First-principles data

HSEsol predicts that Ba3Mg6Pt3AgAu2 (space group Fmm2) (remark: doubtful: it includes the strain energy of another functional's geometry) has a mixing enthalpy with respect to I4mm BaMg2PtAu and I4mm BaMg2PtAg of 0.099 meV atom⁻¹.